Compound; Case; Theory; Remark; Result
the aqueous cleavage of the Hf-O bond of Hf(OH)3-OHf(OH)3 (a cluster model of HfO2) by OH⁻; 4 further explicit waters, etchant at 1 mol/L, hydrolysis; LC-ωPBE-D3(BJ)/SMD//B3LYP-D4; "this method missed its lab check; the metal has fewer neighbors than in many solids, so may react far more easily than its film; the metal may hold too few waters; ωB97M-V's barriers on metals are below measured ones; forms with a further bridge, which can be much lower, were left out"; "Gibbs free energy of activation ΔG‡ at 25 °C for the greatest climb from the reactants or any previously reached minimum 54.3 kJ/mol; log₁₀(k_TST/s⁻¹) per bond (25 °C, [etchant] = 1 M) 3.3"
OH⁻ attack on the germanium model cluster GeH(GeH₃)(OH)-H in water with cleavage of the Ge–H bond; 3 additional explicit waters, etchant concentration 1 mol/L, associative mechanism, alternative to the lowest-energy path located; ωB97M-V/C-PCM//B3LYP-D4; "this method missed its lab check; ωB97M-V's barriers for Ge and SiGe are far above those from measured etch rates"; Gibbs free energy of activation ΔG‡ at 25 °C for the greatest climb from the reactants or any previously reached minimum 104.5 kJ/mol